Simulation summary

AuCuIn2Te4 [I-42m] | r2SCAN+D3(BJ)-ATM | volume per atom: 31.3 Å^3/atom
Cu2CrGaO4 [C2/m, no. 12] | GGA-PBEsol (remark: doubtful) | direction-averaged hole mass m_h (harmonic mean): 4.955 m_e
LuScAl4S8 [C2/m, no. 12], keeping the LuScIn4S8 lattice | HISS | computed E_g: 0.00 eV
anatase-type zirconia | SCAN (remark: doubtful: it includes the strain energy of another functional's geometry) | energy per atom referenced to the P21/c structure: 52.92 meV atom⁻¹
ordered CsNaCdTe1.5Se0.5 [C2, no. 5] | GGA-PBEsol (remark: without LO-TO splitting) | top zone-centre optical mode: 226 cm⁻¹
Zr3Se4TeS [Cm, no. 8] | HSE | computed E_g: 0.84 eV
ordered BeZnSe0.5S1.5 [C2, no. 5] | GGA-PBEsol | v_t (polycrystal): 3.414 km/s | Debye temperature from elastic constants: 438.4 K
WTaC2 [Pmm2, no. 25] | r²SCAN | lowest zone-center optical phonon frequency (negative if imaginary): 146.7 cm⁻¹